{"formula": "cubic Cu", "sg": "Fm-3m", "case": "Si-S complex formed by replacing two Cu atoms with one Si and one S, 108-site supercell, 5.24 Å apart, on lattice sites 5.05 Å apart, sharing 1 host neighbour", "xc": "r²SCAN", "remark": "this method missed its lab check on indium's pairs in Cu and Ag", "binding energy Eb (positive values indicate an attractive interaction) [eV]": -0.021}
{"formula": "Mo in place of one Al atom 4.0 Å below the Al-terminated Al3Ti(110) surface", "xc": "rev-vdW-DF2", "remark": "this method missed its lab check on pure metals", "Mo_Al defect formation energy with chemical potentials from solid Mo and solid Al [eV]": 0.82}
{"formula": "a 3-atom Pt cluster on Ru(0001), with a quarter layer of O in hcp hollows (2×2)", "case": "unreacted with the surface", "xc": "r²SCAN+rVV10", "remark": "this method missed its lab check; the program warned about an electronic state; the slab's magnetism may be an artefact", "energy of the heaped or upright form less the flat-lying form [eV]": 1.39}
{"formula": "polar orthorhombic (Pca21) Hf0.5Zr0.5O2 with Sc on 6.25% of the cation sites and compensating vacancies on 1.56% of the O sites", "case": "clamped to the polar phase's (111) plane at -3% biaxial strain, in its own lowest orientation, one quasi-random Hf15Zr15Sc2O63 cell", "xc": "r²SCAN+rVV10", "effective coordination number of O": 3.4, "average bond length of O [Å]": 2.113}
{"formula": "B1-phase GaN with Zn occupying 4.17% and Hf occupying 4.17% of cation sites", "case": "stress-free, one quasi-random Ga44Zn2Hf2N48 cell", "xc": "r²SCAN", "remark": "the same calculation in r2SCAN+rVV10 missed its lab check", "energy referenced to the wurtzite polymorph [meV per formula unit]": 852.4}
{"formula": "zinc blende BN", "case": "Ta_B center, neutral, 2 unpaired electrons, 1e20 defects/cm³", "xc": "PBEsol (partly with r²SCAN force constants) + T-matrix and Boltzmann transport", "remark": "the same calculation in r2SCAN missed its lab check; leaves out scattering by the defect's spin or reorientation; rough, as a distortion around the defect is nearly unstable; the force constants are rough", "mean phonon scattering rate at 3 THz due solely to defect-induced IFC changes [ns⁻¹]": 460, "mean phonon scattering rate at 4 THz due solely to defect-induced IFC changes [ns⁻¹]": 340, "mean phonon scattering rate at 6 THz due solely to defect-induced IFC changes [ns⁻¹]": 58, "mean phonon scattering rate at 8 THz due solely to defect-induced IFC changes [ns⁻¹]": 63, "mean phonon scattering rate at 12 THz due solely to defect-induced IFC changes [ns⁻¹]": 130, "mean phonon scattering rate at 16 THz due solely to defect-induced IFC changes [ns⁻¹]": 140}
{"formula": "one Mn atom on suspended single-layer 1H-MoSe2 with a vacancy cluster of one Mo plus its six nearest-neighbour Se atoms", "case": "at its deepest site", "xc": "r²SCAN+rVV10", "remark": "a lower state that displaces an atom of the sheet isn't counted", "distance of the atom from the monolayer mid-plane [Å]": 0.00, "Mn Bader charge [e]": 0.53, "Hirshfeld magnetic moment of Mn [μB]": 4.51, "net magnetic moment (spin) [μB]": 1, "shortest Mn-Mo distance [Å]": 3.06}
{"formula": "reaction Ir(EtCp)* + O* → Ir(cyclo[C(CHCH3)CHCHCHCH])* + OH* on Ir(111)", "xc": "rev-vdW-DF2", "remark": "this method missed its lab check", "activation barrier from reactants adsorbed at infinite separation [eV]": 1.20}
{"formula": "[HfF(OH)3(H2O)2](aq) (distorted Oh, singlet) → [HfF(OH)3(H2O)](aq) (TBP, singlet)", "case": "balanced by liquid water", "xc": "ωB97M-V/SMD//B3LYP-D4 with no outer waters", "remark": "not checked against measurements", "ΔG°(25 °C) [kJ mol⁻¹]": 18.4}
{"formula": "wurtzite GaN with Sr on 8.33% of the cation sites and Ti on 8.33% of the cation sites", "case": "stress-free, one quasi-random Ga40Sr4Ti4N48 cell", "xc": "r²SCAN+rVV10", "remark": "not checked against measurements", "a-axis lattice parameter [Å]": 3.253, "lattice constant c [Å]": 5.237}
{"formula": "SiCl adsorbed on Si-terminated ZrSi2(021) (axes c < a < b)", "xc": "rev-vdW-DF2", "remark": "this method missed its lab check", "ΔEf (vs. SiH4(g), HCl(g), H2(g)) [eV]": -1.72}
{"formula": "gaseous CoO", "case": "name: cobalt monoxide", "xc": "CCSD(T)//ωB97X-D3(BJ)", "remark": "not checked against measurements; a ground state's spin is unsure", "adiabatic electron affinity EA_ad [eV]": 1.56, "vertical photodetachment energy of the anion [eV]": 1.69}
{"formula": "Mo(110) with a terrace Cl coverage of 0.9 nm⁻²", "case": "etch step *MoO2 + *Cl → MoO2Cl(g) (the Mo is an adatom, and takes Cl from the terrace), 1.12 nm² cell", "xc": "r²SCAN+rVV10", "remark": "not checked against measurements; the open-shell product is less sure", "overall reaction energy to the desorbed products [eV]": 6.48, "desorption energy of the volatile product [eV]": 5.72, "product desorption energy from the most stable adsorption geometry found [eV]": 5.95}
{"formula": "gaseous TeHF", "xc": "PBE0-D3(BJ)", "permanent electric dipole moment [D]": 2.10, "HOMO eigenvalue [eV]": -6.70, "theoretical HOMO-LUMO separation [eV]": 4.14, "ZPE [kJ mol⁻¹]": 20.7, "S°(298 K) [J/(mol K)]": 261, "strongest IR band position (harmonic) [cm^-1]": 623}
{"formula": "single Al adatom on the Al_0.75Si_0.25 surface alloy on Al(111) (alloyed in the top layer only)", "xc": "r²SCAN+rVV10", "remark": "the added element's arrangement is assumed", "adatom–surface-atom exchange energy [eV]": -0.348}
{"formula": "the hcp Ti(0001) / bcc Mo(110) junction", "case": "the lowest in energy of 3 small samples, listed from the bottom up, matched at 14:15 surface cells, strained by up to 0.7%, close-packed rows parallel, with about 25% of the atoms exchanged at random between the two interfacial planes", "xc": "LDA + Landauer transport", "remark": "the same calculation in r2SCAN missed its lab check on sharp joins of pure metals; the mixing is imposed, and needn't be stable; may not be converged; its magnetic state is unsure", "spin-up specific resistance [fΩ m²]": 4.16, "RA_↓ [fΩ m²]": 4.16}
{"formula": "SiMe3(NHSiMe3) adsorbed on bare Si(100), with buckled dimers (p(2×2))", "case": "coverage 0.85 per nm², reacted: split into SiC3H9 (on Si) and SiC3H10N (on Si), 1 Si-N bond opened", "xc": "ωB97M-V//r²SCAN+rVV10", "remark": "the same calculation in r2SCAN+rVV10 missed its lab check; other products may be lower", "reactive adsorption energy E_ads vs. gas-phase adsorbate (more negative = stronger binding) [eV]": -2.73}
{"formula": "unpassivated W(110) surface", "case": "reaction H2O → OH* + H* (dissociative adsorption), 1.13 nm² cell", "xc": "transition-state theory on rev-vdW-DF2//r²SCAN+rVV10", "remark": "r2SCAN+rVV10 missed its lab check on barriers", "log10 k (s⁻¹) for barrier crossing from the adsorbed state, 100 °C": 8.4, "log10 k (s⁻¹) for barrier crossing from the adsorbed state, 200 °C": 9.2, "log10 k (s⁻¹) for barrier crossing from the adsorbed state, 300 °C": 9.7, "log10 k (s⁻¹) for barrier crossing from the adsorbed state, 400 °C": 10.1}
{"formula": "the reaction 10/3 RuAl(s) + Ru(CO)5(g) → 5/3 Al2O3(s) + 13/3 Ru(s) + 5 C(s)", "xc": "rev-vdW-DF2", "remark": "this method missed its lab check, putting depositions too far uphill", "electronic energy of reaction [eV]": -15.84, "Gibbs free energy change at 200 °C for gaseous reactants and products each at 1 bar [eV]": -13.68, "Gibbs free energy change at 300 °C for gaseous reactants and products each at 1 bar [eV]": -13.25, "Gibbs free energy change at 400 °C for gaseous reactants and products each at 1 bar [eV]": -12.81}
{"formula": "V/InSe monolayer with one upper-face Se monovacancy (one V atom, no substrate)", "xc": "HSE06+rVV10 on r²SCAN+rVV10 geometries", "remark": "not checked against measurements; a trap on the path costs more to leave; from below, a trap on the path costs more to leave; leaving the opening costs more", "energy barrier for penetration through the sheet from above, measured from the landing site [eV]": 0.76, "Ea for penetration of the sheet from below, from the landing site [eV]": 0.37}
{"formula": "a-InZnO (In:Zn = 2:1)", "case": "O atom (neighbours Zn at 2.05 Å (which has 4 O), In at 2.10 Å (5 O), In at 2.30 Å (6 O), In at 2.35 Å (6 O); 3.59 Å from the defect) at interstitial H (charge -1; as H on metal; nearest metals Zn at 1.6 Å, Zn at 1.7 Å, In at 3.0 Å, Zn at 3.3 Å and In at 3.4 Å)", "xc": "r²SCAN", "remark": "such values missed their lab check; a learned potential made the glass; usually not the lowest form at this charge", "¹⁷O C_Q [MHz]": -4.40, "ηQ": 0.48}
{"formula": "adsorbed Si atom on the Si termination of C54 TiSi2(111)", "case": "top atoms shifted to the lowest form found in the cut's own cell, with a the shortest axis and c the longest", "xc": "GGA-PBEsol", "remark": "not checked against measurements", "300 °C effective formation energy referred to the bulk crystal at stoichiometry [eV]": 0.53}
{"formula": "a-GaZnO (Ga:Zn = 1:2)", "case": "Ga atom (neighbours O at 1.84, 1.84, 1.84 and 1.90 Å; nearest metal Zn at 2.99 Å; 3.62 Å from the defect) at an O vacancy holding one H (charge 0; as H on metal; the missing O was bonded to 3 Ga; nearest metals Ga at 1.7 Å, Ga at 1.9 Å, Ga at 2.1 Å, Zn at 2.6 Å and Zn at 3.4 Å)", "xc": "LAK on r²SCAN geometries", "remark": "a learned potential made the glass; it may ionize in a larger cell; this form is never the stable one in HSE06", "s-orbital spin population in the atom's PAW sphere [electrons]": 0.004, "p-projected spin density integrated over the atomic PAW sphere [electrons]": 0.003, "d contribution to the atomic spin moment inside the PAW sphere [electrons]": 0.001}
{"formula": "hydroxyl-covered wurtzite-type ZnO(0001) bearing 5.6 bridge-bonded OH groups per square nanometer", "case": "O atom (in C2H5O3Zn; bonded to H and O; accepting an H bond from O, donating an H bond to O) of the adsorbed product of the step O-ZnEt* + O3 → O-Zn(CH2CH2-OOOH)* (earlier: ZnEt2 binds at O-H and loses Et as C2H6), coverage 0.92 per nm²", "xc": "r²SCAN ΔSCF on r²SCAN+rVV10 geometries", "remark": "its lab check passed, but had no case like this; the slab has an unscreened polarization field; the product may have lower forms; less sure, as electrons probably drifted into a level that the hole pulls down", "final-state (screening) contribution to the O 1s binding energy shift from the substrate line [eV]": 0.90}